the reaction O2* → 2 O* on Rh(211) precovered with 2.8 CH2CHCH2 per nm², 1.07 nm² cell by harmonic transition-state theory on RPBE//rev-vdW-DF2 (remark: any barrier to entering the layer is left out) → log10 of the reactive sticking probability at 300 °C, assuming no blocking by the layer 0.0
dissociation of adsorbed CH<sub>3</sub>CH<sub>2</sub>I into adsorbed C<sub>2</sub>H<sub>5</sub> and I on CH<sub>3</sub>-precovered Ru(0001) (5.9 CH<sub>3</sub> per nm²), slab area 1.02 × 10⁻¹⁴ cm² per cell by harmonic transition-state theory on RPBE//rev-vdW-DF2 (remark: any barrier to entering the layer is left out) → log10 of the reactive sticking probability at 300 °C, assuming no blocking by the layer -4.8
loss of one H atom from adsorbed IrH(PF<sub>3</sub>)<sub>4</sub> to the Ir(111) surface, leaving Ir(PF<sub>3</sub>)<sub>4</sub>* and H*, at a nitrogen precoverage of 3.7 atoms per nm², slab area 1.61 × 10⁻¹⁴ cm² per cell by harmonic transition-state theory on optB88-vdW//rev-vdW-DF2 (remark: the same calculation in rev-vdW-DF2 missed its lab check on clean surfaces' barriers; the barrier may be too low, as DFT didn't follow the whole path; any barrier to entering the layer is left out) → log10 of the reactive sticking probability at 300 °C, assuming no blocking by the layer -2.1
reaction CH<sub>3</sub>OH* → CH<sub>2</sub>OH* + H* on Mo(110) with 1.1 toluene per nm² preadsorbed, slab area 1.75 × 10⁻¹⁴ cm² per cell by harmonic transition-state theory on r²SCAN+rVV10//rev-vdW-DF2 (remark: the same calculation in rev-vdW-DF2 missed its lab check on clean surfaces' barriers; any barrier to entering the layer is left out) → log10 of the reactive sticking probability at 300 °C, assuming no blocking by the layer -1.9